low-density a-InGaZnO4 (ρ = 4.75 g/cm³), O atom (bonded to 2 In and 1 Ga; 3.52 Å from the defect) at an O vacancy holding one H (charge -1; as H on metal; the missing O was bonded to 3 In; nearest metals In at 2.0 Å, In at 2.6 Å, In at 2.9 Å, Zn at 3.1 Å and In at 3.6 Å) | r2SCAN meta-GGA (remark: such values missed their lab check; a learned potential made the glass; metals trap two of the electrons, and in HSE06 such forms are almost never as stable as charge +1) | ¹⁷O quadrupole coupling C_Q (eQV_zz/h): -4.23 MHz | quadrupolar asymmetry parameter η_Q: 0.77